Calculated properties

r²SCAN run on ScCoC₂ [#129] finished: shear modulus = 115 GPa, Young's modulus = 292 GPa